Simulation summary

formula, symmetry, system, functional, remark, result
TaNb5Cd4, Cmmm, -, PET-MAD-S 1.6 (machine-learned potential), -, formation enthalpy 0.1 eV atom⁻¹
MnTeMoO6, P21212, -, hybrid DFT (HSE06), not the ground state, total magnetic moment per atom 0.6 Bohr magnetons per atom
Mg2RhIn, Cmcm, -, DFT (r2SCAN), -, calculated E_gap 0.0 eV
HgZnSeTe, P3m1, "Te_i^×, cell size N_atoms = 32", DFT (PBEsol), -, calculated HOMO-LUMO energy gap ΔEHL 0.000 eV